First-principles data

crystal; space group; system; functional; remark; result
α-quartz silicon(IV) oxide; P3₂21, trigonal; Al_Si–Hᵢ complex, charge 0; r2SCAN; such values missed their lab check; "O 1s binding energy shift relative to defect-free bulk in the initial-state approximation (single atom 0.9 Å from the defect centre) 1.79 eV; O 1s binding energy shift relative to defect-free bulk in the initial-state approximation (single atom 1.8 Å from the defect centre) -1.03 eV; O 1s binding energy shift relative to defect-free bulk in the initial-state approximation (single atom 2.4 Å from the defect centre) -1.06 eV; Si 2p binding energy shift relative to defect-free bulk in the initial-state approximation (single atom 2.5 Å from the defect centre) 0.63 eV; O 1s binding energy shift relative to defect-free bulk in the initial-state approximation (single atom 2.6 Å from the defect centre) -1.00 eV; O 1s binding energy shift relative to defect-free bulk in the initial-state approximation (single atom 3.0 Å from the defect centre) 0.50 eV"
rutile TiO₂/ZrO₂ (100) superlattice; -; 2 and 2 cation planes in turn, stress-free, space group Pc, the ideal rutile cell's axes; PBEsol; "the same calculation in r2SCAN+rVV10 missed its lab check; the cell is polar, so this may be a frozen ferroelectric's response; undoped rutile TiO2 comes out much too soft"; "soft-mode frequency (E ∥ a) 177 cm^-1; soft-mode frequency (E ∥ b) 161 cm^-1; frequency of the soft mode polarized along c 235 cm^-1; proportion of the ionic dielectric response along a arising from the soft phonon 0.31; b-axis soft-mode contribution normalized to the b-axis ionic dielectric constant 0.16; soft-mode fraction of the ionic dielectric tensor component ε_ion,cc 0.12"
gas-phase ion-pair formation e⁻ + AlMe2(SiH3) → AlMe(SiH3)⁺ + CH3⁻ + e⁻; -; -; r2SCAN-D4//ωB97X-D3(BJ); not checked against measurements; thermochemical threshold at 0 K 9.64 eV
solid Ga2(tmeda)(Me)6; -; molecular crystal, space group P21/c, 2 formula units per primitive cell; r2SCAN+rVV10//rev-vdW-DF2; the same calculation in rev-vdW-DF2 missed its lab check on differences between like compounds; "sublimation energy excluding zero-point and thermal contributions 126.8 kJ mol⁻¹; ΔH_subl at T = 298 K 120.5 kJ mol⁻¹"
InGaZnO₄ in a low-density amorphous state at 5.24 g/cm³; -; "O atom (bonded to 2 In, 1 Ga and 1 Zn; 3.63 Å from the defect) at an O vacancy holding one H (charge -1; as H on metal; the missing O was bonded to 1 In, 1 Ga and 1 Zn; nearest metals In at 1.5 Å, Ga at 1.7 Å, Zn at 1.9 Å, Zn at 3.4 Å and Zn at 3.4 Å)"; r2SCAN; "not checked against measurements; a learned potential made the glass; metals trap two of the electrons, and in HSE06 such forms are almost never as stable as charge +1; without the cell's charged background, about 0.2 eV higher per unit of positive charge; with the core hole its sign may differ"; "initial-state O 1s core-level binding energy shift relative to the O average in the defect-free film 0.00 eV; O 1s binding energy shift without final-state effects, relative to the same atom in the absence of the defect 0.05 eV"
ZnCl₂ adsorbed at the hydroxylated (111) facet of bixbyite-structured In₂O₃ bearing 3.4 bridging OH groups per nm²; -; coverage 0.56 per nm², intact; rev-vdW-DF2//r2SCAN+rVV10; "not checked against measurements; a bond of the surface opens"; electronic adsorption energy ΔE_ads, exothermic negative -1.93 eV
amorphous form of Ga₂O₃; -; "Ga atom (bonded to 6 O; to 5 O without the defect; 3.74 Å from the defect) at interstitial H (charge -1; as H on metal; nearest metals Ga at 1.5 Å, Ga at 3.0 Å, Ga at 3.1 Å, Ga at 3.1 Å and Ga at 3.2 Å)"; r2SCAN; "such values missed their lab check; a learned potential made the glass; usually not the lowest form at this charge; the sign means little, as η is near 1"; "C_Q (e²qQ/h) of ⁷¹Ga -15.3 MHz; asymmetry parameter η of the electric field gradient tensor 0.94"
Cl-loss channel forming SiCl(OH)₂⁻ in DEA to gaseous SiCl₂(OH)₂; -; -; ωB97M-V//ωB97X-D3(BJ); not checked against measurements; thermochemical threshold at 0 K 2.84 eV
a single Mo adatom on Cu(110) under 3% of biaxial compression; -; -; transition-state theory on r2SCAN+rVV10; "not checked against measurements; the adatom is metastable, as it's lower once it enters or rearranges the surface; the adatom is partly embedded, or the surface buckles under it; the prefactor is assumed, and may be tenfold off; only a scale, as the barrier is under 3 kT"; single-path hopping rate in the most favourable direction at 400 °C 5.4e+11 s⁻¹
one Hf atom on free-standing pristine graphene; -; -; rev-vdW-DF2 on r2SCAN+rVV10 geometries; not checked against measurements; permeation barrier across the sheet, referenced to the landing site 6.20 eV
CCH₂CH₂CO_ads on ruthenium (0001); -; -; optB88-vdW//rev-vdW-DF2; the same calculation in rev-vdW-DF2 missed its lab check; formation energy relative to CH₄(g), H₂O(g) and H₂(g) 2.87 eV
gaseous Si(SiMe3)Cl3; -; name: trichloro(trimethylsilyl)silane; ωB97M-V//ωB97X-D3(BJ); -; "Si 3p character of the added electron's orbital in the geometry-optimised anion 40 %; Cl 3p character of the added electron's orbital in the geometry-optimised anion 32 %; Si 3s character of the added electron's orbital in the geometry-optimised anion 20 %; r_rms (added-electron orbital, anion at its optimized geometry) 2.1 angstrom"
iridium (Ir); Fm3̄m, cubic; Sᵢ, under 1 bar each of H2S and H2, if no compound forms; PBEsol on rescaled r2SCAN geometries; "not checked against measurements; the small cell strains the interstitial, raising its energy"; "log₁₀ solubility of S (S/host atomic ratio) at 100 °C -72.9; log₁₀ solubility of S (S/host atomic ratio) at 400 °C -41.8; log₁₀ solubility of S (S/host atomic ratio) at 800 °C -27.3"
N occupying the oxygen site in amorphous 2:1:2 In-Ga-Zn oxide; -; charge 0, with N bonded to Zn at 1.98 Å, In at 2.08 Å, In at 2.12 Å; r2SCAN; a learned potential made the glass; Bader charge q_Bader of that N -1.14 e
gaseous AlMe(acac); -; name: (acetylacetonato)(methyl)aluminium; binary-encounter-Bethe (BEB) theory on Hartree-Fock orbitals with an ωB97M-V threshold; not checked against measurements; "maximum total electron ionization cross section σ_max 19.5 Å²; electron kinetic energy at the ionisation cross-section peak (E_peak) 76 eV"
gas-phase dissociative electron attachment e⁻ + SiF3(hfac) → SiF3⁻ + hfac; -; hfac: hexafluoroacetylacetonato; PBE0-D3(BJ)//ωB97X-D3(BJ); not checked against measurements; thermochemical threshold at 0 K 2.16 eV
the gas-phase reaction SiHMe3 → SiMe2 + CH4; -; -; PBE0-D3(BJ); -; "magnitude of the imaginary frequency at the transition state 1211 cm^-1; breaking Si-H bond length in the transition state 1.523 angstrom; breaking Si-C bond length in the transition state 2.229 angstrom; C-H distance of the forming bond at the TS 1.485 angstrom"
the gas-phase reaction IrI3 + NH3 → IrI2(NH2) + HI; -; -; r2SCAN-D4//PBE0-D3(BJ); "not checked against measurements; the saddle lies below the separated products; a ground state's spin is unsure; the products need a change of spin; the barrier from the reactants' complex may be much higher"; one-step activation enthalpy at 298 K relative to the separated reactants 51.1 kJ mol⁻¹
hydroxylated monoclinic ZrO2(-111), with 4.5 bridging OH per nm²; -; "bis(ethylcyclopentadienyl)ruthenium adsorbed on a full inhibitor layer of acetylacetone (enol) (bound by Hacac + OH* → C5H7O2* + H2O; 3.0 per nm²), less one molecule per cell,, 1.33 nm² cell"; optB88-vdW//r2SCAN+rVV10; "not checked against measurements; the reference layer relaxed to a lower form"; energy change on adsorption of the intact molecule (negative if bound) -1.13 eV
an O vacancy near the interface of amorphous Al2O3 on β-Ga2O3(-201); -; 0.8 Å into the β-Ga2O3 from interface 2, at a site bonded to 3 Ga; HSE06; one site in one model; "total spin magnetic moment (q = +2) 0.00 μB; shortest Ga-Ga distance across the vacancy in charge state +2 3.60 angstrom"
isolated slab of 12 cation layers cleaved from bulk Fm-3m fluorite CeO₂ parallel to (110); -; bare; LDA on r2SCAN+rVV10 geometries; not checked against measurements; "surface energy σ (mean of both faces) 1.34 J/m^2; energy relative to the bulk cubic (fluorite, Fm-3m) phase 290.0 meV per cation; magnitude of the vacuum-level offset between the two faces 0.00 eV"
amorphous oxide with a metal composition of In:Ga:Zn = 5:1:6; -; 30 In atoms, defect-free, quenched sample 1; r2SCAN; "not checked against measurements; a learned potential made the glass"; "mean In 1s core-level binding-energy shift in the initial-state approximation for the 13 sites bonded to 5 O, with respect to the mean of all In sites 0.11 eV; mean In 1s core-level binding-energy shift in the initial-state approximation for the 15 sites bonded to 6 O, with respect to the mean of all In sites -0.10 eV"
aqueous-phase H₂O₂ oxidation of the Si(SiH₃)₂(OH)-SiH₃ cluster model of Si at its Si-Si bond; -; 1 further explicit water, etchant at 1 mol/L, multistep oxidation; ωB97M-V/SMD//B3LYP-D4; this method missed its lab check; "electronic energy of the reactant complex relative to the isolated reactants -27.8 kJ mol⁻¹; relative electronic energy of TS1 (Si–O formation and 2 H transfers, separated reactants taken as zero) 61.1 kJ mol⁻¹; adduct-intermediate electronic energy measured from the reactants at infinite separation 45.4 kJ mol⁻¹; electronic energy of the second transition state relative to the separated reactants (Si-O forms, Si-Si breaks, O-O breaks and 2 H transfers) 68.1 kJ/mol; electronic energy of the product complex relative to the isolated reactants -559.0 kJ mol⁻¹"
vacancy-compensated Pb-doped Hf₀.₅Zr₀.₅O₂ (monoclinic, P21/c) with 3.12% Pb on cation sites and 1.56% vacancies on O sites; -; stress-free, one quasi-random Zr16Hf15PbO63 cell; PBEsol; -; "mean static relative permittivity at constant strain 20.1; lowest eigenvalue of the clamped static dielectric tensor 16.6; intermediate principal value of the clamped static dielectric tensor 21.2; largest principal static relative permittivity ε^S 22.5"